Simulation summary

## CsPt2Hg2 (space group I4/mmm)
r²SCAN+rVV10 results
heat of formation: -0.04 eV atom⁻¹